Simulation summary

According to r2SCAN+rVV10, the reaction H(g) + F* → HF(g) (abstraction by a radical) at a surface C atom on otherwise H-covered 4H-SiC(000-1) (a neighbouring C bears H, 0.98 nm² cell) (remark: this method missed its lab check on barriers) has a transition-state energy above the adsorbed reactants of 0.45 eV, an E_TS relative to the separated reactants of 0.38 eV, an activation barrier for the reverse reaction, starting from the adsorbed products of 2.48 eV and an overall activation energy (maximum energy increase from any state to any later state, including desorption) of 0.46 eV.